Formula & System & Method & Remark & Result \\
\hline
Si(100)-(2×1):H with one H bonded to each Si of every dimer & gain peak (mostly the bend of CH bonded to two C and Hf; the lower in wavenumber of 2 such) in the infrared difference spectrum (after less before, reacting groups only, field normal to the surface, 20 cm-1 line width) of the step Si-H* + HfCp(NMe2)3 → Si-Hf(C5H5)(NMe2)2* + HNMe2, 1.2 nm² per periodic cell & r²SCAN+rVV10 & not checked against measurements; this method's intensities are noisy on Si and Ge, and weak ones by twofold or more; the product may have lower forms & infrared intensity gained (per cell, as that of one line of the same height) 8.1 km/mol \\
the reaction cyclo[C(CCH2)CCHCHCH]* → cyclo[C(CCH)CCHCHCH]* + H* on Al/Ni-terminated NiAl(110) & - & harmonic transition-state theory on rev-vdW-DF2 & this method missed its lab check on barriers & log10 of the forward rate constant in s⁻¹ (200 °C) 3.9; log10 of the forward rate constant in s⁻¹ (300 °C) 5.6; log10 of the forward rate constant in s⁻¹ (400 °C) 6.8; log10 of the backward rate constant in s⁻¹ (300 °C, per site at unit coverages) 6.7 \\
low-density a-InGaZnO$_{4}$ (ρ = 5.24 g/cm³) & O atom (bonded to 1 In, 1 Ga and 1 Zn at 1.85 to 2.08 Å), no defects, quench #4 & LAK on r²SCAN geometries & such values missed their lab check; a learned potential made the glass & quadrupole coupling C_Q of ¹⁷O 5.06 MHz \\
Ru (0001), bare & reaction [C4H11O3P]* + Ru(PhEt)(Et-chd) → [C4H11O3P]Ru(PhEt)* + Et-chd (Ru(PhEt)(Et-chd) = (1-ethyl-1,4-cyclohexadiene)(ethylbenzene)ruthenium) at a full inhibitor layer of butylphosphonic acid (bound by BuPO3H2 → PC4H10O3* + ½ H2; 5.7 per nm²), in-plane cell area 1.57 nm² & optB88-vdW//r²SCAN+rVV10 & not checked against measurements; crowded by its periodic images; from a constrained structure, not a true saddle; its electronic state is in doubt; the reference layer relaxed to a lower form & activation barrier (from the adsorbed state) 7.02 eV \\